DFT results

According to r2SCAN+rVV10, Sn4Cd2Se5S (space group Cmmm, no. 65) has a mean nearest-neighbour (NN) distance of selenium for a coordination number of 6 of 2.952 Å.
At the DFT (PBEsol) level, Sn4Pb6S6TeSe3 (space group Cm, no. 8) shows a mean nearest-neighbour (NN) distance of selenium for a coordination number of 6 of 3.015 Å and a mean nearest-neighbour (NN) distance of tellurium for a coordination number of 6 of 3.115 Å.
At the HSE06 hybrid DFT level, Lu4Na4Se5S3 (space group Cm, no. 8) shows a mean nearest-neighbour (NN) distance of selenium for a coordination number of 6 of 2.886 Å and a mean nearest-neighbour (NN) distance of sulfur for a coordination number of 6 of 2.874 Å.
According to r2SCAN meta-GGA, In4SeS (space group C2/m, no. 12) has a mean nearest-neighbour (NN) distance of selenium for a coordination number of 6 of 2.935 Å.
According to HSE06 hybrid DFT, Mg2Pb4Ge2SeS7 (space group Fmm2, no. 42) has a mean nearest-neighbour (NN) distance of selenium for a coordination number of 6 of 2.869 Å.
At the r2SCAN meta-GGA level, Sn4Pb4S2TeSe5 (space group Pm, no. 6) shows a mean nearest-neighbour (NN) distance of selenium for a coordination number of 6 of 3.065 Å and a mean nearest-neighbour (NN) distance of tellurium for a coordination number of 6 of 3.176 Å.
According to r2SCAN+rVV10, Pb6SeS2Br6 (space group C2/m) has a mean nearest-neighbour (NN) distance of selenium for a coordination number of 6 of 3.066 Å and a mean nearest-neighbour (NN) distance of sulfur for a coordination number of 6 of 3.007 Å.
According to r2SCAN meta-GGA, Y5AgSe4 (space group C2/m) has a mean nearest-neighbour (NN) distance of selenium for a coordination number of 6 of 2.907 Å.
According to r2SCAN meta-GGA, SnY4SbSeS (space group P2/m, no. 10) has a mean nearest-neighbour (NN) distance of selenium for a coordination number of 6 of 2.970 Å and a mean nearest-neighbour (NN) distance of sulfur for a coordination number of 6 of 2.909 Å.
According to DFT (PBEsol), TlLa2NaSe2S2 (space group P2/m, no. 10) has a mean nearest-neighbour (NN) distance of selenium for a coordination number of 6 of 3.055 Å and a mean nearest-neighbour (NN) distance of sulfur for a coordination number of 6 of 3.063 Å.
According to DFT (PBEsol), ScNa2SbSe4 (space group P2/m, no. 10) has a mean nearest-neighbour (NN) distance of selenium for a coordination number of 6 of 2.890 Å.
According to HSE06 hybrid DFT, Tl2LaAcTe3Se (space group Pm, no. 6) has a mean nearest-neighbour (NN) distance of selenium for a coordination number of 6 of 3.380 Å and a mean nearest-neighbour (NN) distance of tellurium for a coordination number of 6 of 3.384 Å.
According to r2SCAN meta-GGA, CdSn5Te5Se (space group Cm, no. 8) has a mean nearest-neighbour (NN) distance of selenium for a coordination number of 6 of 3.058 Å and a mean nearest-neighbour (NN) distance of tellurium for a coordination number of 6 of 3.187 Å.
According to r2SCAN meta-GGA, Sn4Pb4Se5STe2 (space group Fmm2, no. 42) has a mean nearest-neighbour (NN) distance of selenium for a coordination number of 6 of 3.091 Å.
At the r2SCAN meta-GGA level, Cs4TeSeO8 (space group Cmmm, no. 65) shows a mean nearest-neighbour (NN) distance of selenium for a coordination number of 6 of 1.884 Å.
At the HSE06 hybrid DFT level, AuBa4PSeS (space group Pm, no. 6) shows a mean nearest-neighbour (NN) distance of selenium for a coordination number of 6 of 3.308 Å.
According to r2SCAN meta-GGA, Sn4Pb4S2Te5Se (space group P2/m, no. 10) has a mean nearest-neighbour (NN) distance of selenium for a coordination number of 6 of 3.063 Å and a mean nearest-neighbour (NN) distance of tellurium for a coordination number of 6 of 3.198 Å.
At the HSE06 hybrid DFT level, NaSbSeS (space group P2/m) shows a mean nearest-neighbour (NN) distance of selenium for a coordination number of 6 of 2.895 Å and a mean nearest-neighbour (NN) distance of sulfur for a coordination number of 6 of 2.900 Å.
At the r2SCAN meta-GGA level, La8Sb2Te4SeS (space group C2/m, no. 12) shows a mean nearest-neighbour (NN) distance of selenium for a coordination number of 6 of 3.103 Å and a mean nearest-neighbour (NN) distance of sulfur for a coordination number of 6 of 3.024 Å.